Calculated properties

Calculations on the (0 1 0) face of InCu3Ag2 (space group Cm) (film 6.1 angstroms in thickness) with HSE06 yield a vacuum work function of 4.15 eV.
With SevenNet-0 (machine-learned potential), we obtain for Hf6C3N2O (space group C2/m) a lowest ω_opt(Γ) (< 0 if imaginary) of 86.76 cm^-1.
With r2SCAN+D3(BJ)-ATM, we obtain for a neutral Sc-on-Ti antisite (site 1 of 2) in ScTi3 (space group Pmmn) (32-atom cell, Ti-rich) a ΔE_f of 0.02 eV.
Calculations on NiRh3Mg4 (space group R-3m) with HSE06 yield an electronic DOS in a window of about ±0.4 eV centered on the Fermi energy of 0.362 states/eV per atom.
With PET-MAD-S 1.6 (machine-learned potential), we obtain for substitutional chlorine on the sulfur site in Pd3S4 (space group Fd-3m) (1 of 32 replaced) a ΔE_sub of 0.00 eV.
Calculations on the (0 1 0) face of RhV4 (space group C2/m) (film 8.3 angstroms in thickness) with r²SCAN yield a mean distance to the closest neighbouring atom of 2.458 Å, a z_max − z_min of the slab's atomic positions of 6.156 Å and a minimum interatomic distance of 2.444 Å.
Calculations on neutral lithium on the manganese site in MnCu3LiS4 (space group P-43m) (36-atom supercell) with PBEsol yield an average displacement of first-nearest-neighbor atoms away from the defect site of 0.124 Å and a maximum host-atom displacement Δr_max of 0.124 Å.
With SevenNet-l3i5 (machine-learned potential), we obtain for substitutional molybdenum on the titanium site (site 3 of 3) in PtTi3Si4 (space group Pm) (1 of 12 replaced) a ΔE_sub of 0.58 eV.
With PBEsol, we obtain for the (10-10) surface of ScTi2Zn6 (space group P6/mmm) (12.7 Å film) a surface energy σ of 1.75 J/m².
Calculations on substitutional gold on the platinum site in PtBaSi3 (space group I4mm) (1 of 5 replaced) with r2SCAN+rVV10 yield a ΔE_sub of 1.20 eV.
With SCAN, we obtain for a neutral missing tungsten atom (site 1 of 2) in W3Ti2N5 (space group P-6m2) (40-atom supercell) an electronic DOS in a window of about ±0.4 eV centered on the Fermi energy of 0.350 states/eV per atom.
Calculations on CoRh4Fe (space group Pmmm) with r²SCAN yield a unit-cell edge length a of 3.830 Å, a b-axis lattice constant of 3.832 Å and a c-axis length of 10.78 Å.
With PBEsol+SOC, we obtain for the (100) surface of UNi2P2 (space group I4/mmm) (5.6 Å film) (remark: doubtful) a magnetization M of 0.38 μB per atom.
Calculations on Co6MnTi2As6 (space group R-3) with BEEF-vdW yield an electronic DOS in a window of about ±0.4 eV centered on the Fermi energy of 0.734 states/eV per atom, an electron spin polarization in an energy window around E_F of -2.15 % and a largest on-site spin moment of 3.840 μ_B.
Calculations on Ga4HgP4Se (space group Cm) with HISS yield a calculated largest energy gap near the Fermi level of 2.195 eV and a calculated highest occupied to lowest unoccupied eigenvalue gap of 2.195 eV.
With MACE-MPA-0 (machine-learned potential), we obtain for B3PAsSb (space group Cm) an incompressibility of 144 GPa.
Calculations on substitutional vanadium on the manganese site in Cu2NiMn (space group I4/mmm) (1 of 9 replaced) with r2SCAN+rVV10 yield a ΔE_sub of 0.65 eV.
With optB88-vdW, we obtain for a two-dimensional crystal of PtTaSe2Te2 (space group Pm) (layer count 1) a formation enthalpy of -0.30 eV atom⁻¹.
Calculations on Al3Zn4CuLa2 (space group P-4m2) with PBEsol yield an incompressibility of 81 GPa.
With LDA, we obtain for Zr substituting for Hf (site 1 of 2) in Hf4C2AsTe (space group P-6m2) (1 in 16) (remark: doubtful: it includes the strain energy of another functional's geometry) a ΔE_sub of -0.13 eV.
Calculations on a neutral missing indium atom (next to 3 Ag, 3 Au, 3 In and 2 Ni) in In2AgAuNi (space group P3m1) (30-atom supercell) with r²SCAN yield an average displacement of first-nearest-neighbor atoms away from the defect site of -0.061 Å and a maximum host-atom displacement Δr_max of 0.247 Å.
Calculations on Bi2In9Y6La3Te16 (space group P1) (middle pair) with r²SCAN (remark: doubtful) yield a pair association energy (negative favors association) of 0.087 eV.
With r2SCAN+SOC, we obtain for Ca2AuZn4Si3 (space group P-4m2) an electronic DOS in a window of about ±0.4 eV centered on the Fermi energy of 0.240 states/eV per atom.
With r²SCAN, we obtain for Ag3BrI2 (space group Imm2) an electron band mass of 0.22 m_e.
With PBEsol, we obtain for the (11-20) face of Cu2AgRu (space group P3m1) (film 6.6 angstroms in thickness) a calculated bandgap energy of 0.00 eV.
Calculations on a neutral O interstitial in CsAu3S2 (space group P-3m1) (36-atom cell, from the pure elements) with LDA (remark: doubtful: it includes the strain energy of another functional's geometry) yield a ΔE_f of -0.66 eV.
Calculations on neutral phosphorus on the aluminum site in AlIn3N2P2 (space group Pmm2) (32-atom supercell) with HSE06 yield an electronic DOS in a window of about ±0.4 eV centered on the Fermi energy of 0.024 states/eV per atom.
Calculations on substitutional lanthanum on the calcium site in Pd6NbCa (space group P4/mmm) (1 of 4 replaced) with BEEF-vdW yield an electronic DOS in a window of about ±0.4 eV centered on the Fermi energy of 0.289 states/eV per atom.
With PBEsol, we obtain for the (1 0 0) face of hafnium dioxide (HfO2) (space group Pmn21) (film 5.1 angstroms in thickness) a valence band maximum below the vacuum level of 4.93 eV.
With HSE06, we obtain for a (110) thin film of AuRhLa3 (~12 Å thick, indexed on the ordered crystal's axes) a vacuum work function of 2.82 eV.
With HSE06, we obtain for Pd5Fe2 (space group C2/c) (remark: doubtful: the cells may be in different spin or electronic states, so their differences needn't come from the stated change) an electron spin polarization in an energy window around E_F of -52.50 % and a largest on-site spin moment of 3.695 μ_B.
Calculations on the (100) surface of La4RuIr (space group Cmmm) (18.8 Å film) with PBEsol yield an electronic DOS in a window of about ±0.2 eV centered on the Fermi energy of 0.707 states/eV per atom.